* ordered Mg0.5Zn0.5Se [P-4m2], Pt interstitial, ordered alloy: r²SCAN+rVV10 QTAIM charge of the Pt atom with the defect in the +2 charge state -0.14 e, QTAIM charge of the Pt atom with the defect in the +1 charge state -0.31 e, QTAIM charge of the Pt atom with the defect in the 0 charge state -0.64 e
* amorphous In-Ga-Zn-O (In:Ga:Zn = 1:4:1), O atom (bonded to 2 Ga and 1 Zn at 1.82 to 2.06 Å), pristine, quenched model 5: LAK on r²SCAN geometries (remark: such values missed their lab check; a learned potential made the glass) NQCC C_Q for ¹⁷O 4.46 MHz
* reaction Al(CH3CH(CH2)CH3)Cl2* → Al(CH3CH(CH2)CH3)Cl* + Cl* on Al-terminated D023-ZrAl3(110): optB88-vdW//rev-vdW-DF2 (remark: the same calculation in rev-vdW-DF2 missed its lab check) ETS − EIS, with the adsorbed reactant as initial state 0.13 eV, apparent activation energy relative to the gas-phase reactant -1.99 eV
* GaAs [F-43m], ordered alloy with phosphorus at a site fraction x = 1/8 on the arsenic sublattice, electrically neutral F-43m cell of Ga8As7P, shear loading along [11-2] on (111), fully relaxed apart from the imposed shear: r²SCAN separation of the gallium–arsenic neighbours most extended by the load when sheared to 38.5% strain 2.586 Å, separation of the gallium–arsenic neighbours most extended by the load when sheared to 42% strain 2.606 Å, separation of the gallium–arsenic neighbours most extended by the load when sheared to 45.5% strain 2.624 Å, separation of the gallium–arsenic neighbours most extended by the load when sheared to 49% strain 2.631 Å